First-principles data

[r2SCAN+U] Ra3Ti3O8 [P-1, no. 2]: electron mass (at 14° from [11−1]) = 0.77 m_e, electron mass (at 11° from [1−1−1]) = 1.2 m_e, electron mass (at 26° from [1−11]) = 23 m_e
[r²SCAN] Au2AsP2 [C2/m]: elastic constant (C44) = 54.6 GPa, elastic constant (C55) = 34.0 GPa, elastic constant (C66) = 17.4 GPa, elastic constant (C15) = -28.2 GPa, elastic constant (C25) = -1.7 GPa, elastic constant (C35) = -4.3 GPa
[r2SCAN shifted to the HSE06 gap] PbDyCuSe3 [Pnma] (remark: 4f levels left out): calculated onset above band gap = 0.12 eV, onset of direct absorption at 10 per μm = 2.69 eV, direct absorption at 589 nm = 0.00 per μm, efficiency of an ideal solar cell 0.5 μm thick by direct absorption = 17.0 %
[r²SCAN] TaSb2 [I4/mcm, no. 140]: resistivity times mean free path along worst axis = 18.6 ×10⁻¹⁶ Ω m²
[r²SCAN] K2SrCr2O8 [R-3m]: elastic constant (C11) = 67.0 GPa, elastic constant (C12) = 35.6 GPa, elastic constant (C13) = 29.5 GPa, elastic constant (C33) = 91.9 GPa, elastic constant (C44) = 22.0 GPa, elastic constant (C14) = 0.1 GPa
[r2SCAN+rVV10] SrBi2S4 [Cmcm, no. 63]: electron density of states mass = 0.32 m_e, effective density of conduction states at 300 K = 4.6e+18 per cm³, distance to the next conduction band = 0.11 eV, hole mass = 0.69 m_e, hole density of states mass = 1.5 m_e, effective density of valence states at 300 K = 4.8e+19 per cm³
[r2SCAN+rVV10] C9H10N2S2 [P-1]: distance to the next valence band = 0.16 eV
[r²SCAN] YNiPt [P-62m]: reflectance (450 nm) = 57 %, reflectance (550 nm) = 56 %, reflectance (633 nm) = 56 %, reflectance (650 nm) = 57 %
[r²SCAN] MoNiP [Pnma, no. 62]: permittivity at 633 nm (ε1) = 5.0, permittivity at 633 nm (ε2) = 21
[r2SCAN+rVV10 shifted to the HSE06 gap] NaLiPo [P4/nmm, no. 129]: refractive index at long wavelengths = 2.43, electronic permittivity = 5.89, refractive index at 589 nm = 2.75, birefringence at long wavelengths = 0.011, birefringence at 589 nm = 0.058, onset of direct absorption at 1 per μm = 2.01 eV
[r²SCAN] WFe14Al [P4/mmm, no. 123]: field gradient Vzz (W) = 3.41 ×10²¹ V/m², field gradient's asymmetry (W) = 0.00, field gradient Vzz (Al) = 0.18 ×10²¹ V/m², field gradient's asymmetry (Al) = 0.00, quadrupole coupling size (Al) = 0.634 MHz, highest NQR line (Al) = 0.190 MHz
[r²SCAN] LaSc2Al [P4/mmm, no. 123]: permittivity at 633 nm (ε1) = -7.1, permittivity at 633 nm (ε2) = 23
[r²SCAN] Sr2GdOsO6 [C2/m, no. 12]: hole mass (at 2° from the normal to the bc plane) = 1.9 m_e, hole mass (at 2° from c) = 4.5 m_e, hole mass (along b) = 4.5 m_e
[r2SCAN+rVV10] Se2Cl2 [P21/c]: energy above hull = 41 meV/atom, cohesive energy = 2.30 eV/atom, density = 3.31 g/cm³
[r²SCAN] Zr2Ti2C3 [C2/m, no. 12]: elastic constant (C44) = 149 GPa, elastic constant (C55) = 121 GPa, elastic constant (C66) = 158 GPa, elastic constant (C15) = 25.8 GPa, elastic constant (C25) = -7.4 GPa, elastic constant (C35) = 4.9 GPa
[r²SCAN] LaY2Ge4 [Immm, no. 71]: permittivity at 633 nm (ε1) = 1.4, permittivity at 633 nm (ε2) = 14